Calculated properties

- CoMgNi (#38): DFT (r2SCAN) energy of the cheapest swap of two unlike atoms -0.03 eV
- HfN2Zn (#33), elements: metals: DFT (r2SCAN) energy of the cheapest swap of two unlike atoms 0.79 eV
- DyMnOs (Cmcm), elements: metals: DFT (r2SCAN) energy of the cheapest swap of two unlike atoms 0.26 eV
- TeTi2Zr (#63): DFT (r2SCAN) energy of the cheapest swap of two unlike atoms 0.75 eV
- Ni3V2O8 (Cmce), elements: metals: r2SCAN+U energy of the cheapest swap of two unlike atoms 3.30 eV
- Pa2Mo (I4/mmm): DFT (r2SCAN) energy of the cheapest swap of two unlike atoms 1.30 eV
- Cd2HgTe3 (#9): r2SCAN+rVV10 energy of the cheapest swap of two unlike atoms -0.01 eV
- Gd2HgS4 (#227): DFT (r2SCAN) energy of the cheapest swap of two unlike atoms 1.22 eV
- Al2GeMn3 (#12), elements: metals: DFT (r2SCAN) energy of the cheapest swap of two unlike atoms 0.05 eV
- CoFe4 (#139): DFT (r2SCAN) energy of the cheapest swap of two unlike atoms 0.09 eV
- Ho2Ni2In (P4/mbm): DFT (r2SCAN) energy of the cheapest swap of two unlike atoms 1.82 eV
- TlPrS2 (R-3m): DFT (r2SCAN) energy of the cheapest swap of two unlike atoms 1.78 eV